DFT results

According to PBE+D3(BJ), Hf2ZrPtS8 [P-1] has a mean electron effective mass of 0.51 electron masses. According to DFT-LDA, a (11-20) slab of TaPbSe2 [P-6m2] (5.1 Å film) (remark: doubtful) has a density of states within about 0.2 eV of the Fermi level of 0.608 states/eV per atom.